Calculated properties

r2SCAN meta-GGA gives LaHfNO2 (No. 51) a cell volume per atom of 14.0 A^3/atom.

DFT (PBEsol) gives ordered PbGe0.5Sn0.5 (No. 156) an electronic density of states near the Fermi level (within about 0.2 eV) of 0.577 states/eV per atom.

HSE06@PBE gives InY2AlN4 (No. 115) (+1% strain along the [100] axis, no transverse cell relaxation) a computed band gap of 1.18 eV.

HSEsol predicts that Sc2ZrN2S2 (No. 187) (with the lattice vectors of In2ZrN2S2) has a computed min. direct gap of 1.791 eV.

MACE-MPA-0 (machine-learned potential) predicts that Pd3PtNi8 (No. 12) (remark: without LO-TO splitting) has a top zone-centre optical mode of 251 1/cm.

DFT (PBE) predicts that InGa4Al3N8 (Cm) (+1% uniaxial strain along [001]) has an electron effective mass m* of 0.19 m_0.

r2SCAN meta-GGA gives Hf2P (No. 189) ((0001) plane strained biaxially by -3%) (remark: doubtful) an electronic density of states near the Fermi level (within about 0.2 eV) of 0.427 states/eV per atom.

Experiment gives Si (Fd-3m) a bulk modulus of 98 GPa (isothermal). EDIP (force field) predicts that hexagonal diamond Si has a bulk modulus K of 100 GPa.

DFT (PBE) gives La2NP (R-3m) (-0.5% biaxial strain in the (0001) plane) (remark: doubtful) an electronic density of states near the Fermi level (within about 0.2 eV) of 0.115 states/eV per atom.

DFT-LDA gives MoWS2Se2 (P-6m2) a mh* (harmonic average over directions) of 0.758 m_0.

DFT (PBEsol) predicts that K2PtC2 (No. 164) ((11-20) plane strained biaxially by +1.5%) has a relative change in the (11-20) interplanar spacing of -1.073 %.

SevenNet-l3i5 (machine-learned potential) predicts that MoRuSi (No. 216) has a lowest q = 0 optical phonon frequency ν_opt (minus sign if imaginary) of 207.5 1/cm.

rev-vdW-DF2 gives PbZnNCl (No. 156) a computed min. direct gap of 1.727 eV.

DFT (PBEsol) gives ZrRuAs (P-62m) an electronic density of states near the Fermi level (within about 0.2 eV) of 0.639 states/eV per atom.

DFT (PBE) gives Ni9Pt2Co (P4/mmm) a cell volume per atom of 11.8 A^3/atom.

vdW-DF-C09 gives α-TiNBr (ε_[001] = -4.5%, uniaxial) a computed band gap of 0.49 eV.